Computed values

Crystal  Symmetry  Case  Theory  Remark  Surface energy per unit area [J m-2]
Cu2NI  No. 5  (100) facet, 4.7 Å slab  GGA-PBEsol  -  0.46
NiAs-type SnCu  P63/mmc  (10-10) surface, 7.1 Å film  r²SCAN  -  0.89
chalcopyrite CuGaSe2  I-42d  (110) surface, 6.0 Å film  LDA  doubtful: it includes the strain energy of another functional's geometry  0.53
lead tin antimonide (PbSnSb2)  No. 187  (11-20) facet, 10.3 Å slab  GGA-PBE  -  0.29